{"compound": "La2AgCuO2S2", "space_group": "P-4m2, tetragonal", "system": "mobile electrons", "method": "r²SCAN with spin–orbit coupling", "Seebeck coefficient at 300 K (doping 1e+18 per cm³) [μV/K]": -377, "Seebeck coefficient at 300 K (doping 1e+19 per cm³) [μV/K]": -189, "Seebeck coefficient at 300 K (doping 1e+20 per cm³) [μV/K]": -59, "Seebeck coefficient at 300 K (doping 1e+21 per cm³) [μV/K]": -10}
{"compound": "MgScRhO4", "space_group": "Imma, orthorhombic", "system": "mobile holes (h⁺)", "method": "r²SCAN with spin–orbit coupling", "Seebeck coefficient at 900 K (doping 1e+18 per cm³) [μV/K]": 737, "Seebeck coefficient at 900 K (doping 1e+19 per cm³) [μV/K]": 545, "Seebeck coefficient at 900 K (doping 1e+20 per cm³) [μV/K]": 349, "Seebeck coefficient at 900 K (doping 1e+21 per cm³) [μV/K]": 171}
{"compound": "Ca(OH)Cl", "space_group": "P6_3mc, hexagonal", "method": "DFT-HSE06", "electronic permittivity": 2.69, "refractive index": 1.64, "birefringence": 0.011, "reflectance below the gap": 0.059, "electronic polarisability [Å³ per formula unit]": 5.46}
{"compound": "AgGaO2", "space_group": "I-42d, tetragonal", "method": "DFT-r2SCAN", "electron Frohlich coupling": 1.05, "electron polaron binding [meV]": 43, "electron polaron mass [m_e]": 0.26, "mean longitudinal polar phonon [meV]": 41}
{"compound": "mattagamite (CoTe2)", "method": "DFT-r2SCAN", "nearest neighbours (Co–Te) [Å]": 2.62}
{"compound": "FeW3(PO4)6", "space_group": "P1", "method": "r²SCAN+U and HSE06", "largest shear thickness coupling k2 [%]": 1.1, "largest clamped film e31f [C/m²]": 0.35, "largest harvesting figure [GPa]": 1.3}
{"compound": "C6H10N3O6PZn", "space_group": "P-1", "system": "holes", "method": "HSE06 with spin–orbit coupling", "remark": "The holes are so heavy that they may hop rather than move in bands, which the calculation assumes", "Seebeck coefficient at 600 K (doping 1e+18 per cm³) [μV/K]": 754, "Seebeck coefficient at 600 K (doping 1e+19 per cm³) [μV/K]": 556, "Seebeck coefficient at 600 K (doping 1e+20 per cm³) [μV/K]": 357, "Seebeck coefficient at 600 K (doping 1e+21 per cm³) [μV/K]": 150}
{"compound": "SrGeOS2", "space_group": "P212121", "method": "DFT-r2SCAN", "largest Pockels coefficient [pm/V]": 1.47, "largest n3r [pm/V]": 11.2, "largest n3r over the permittivity along the field [pm/V]": 1.21}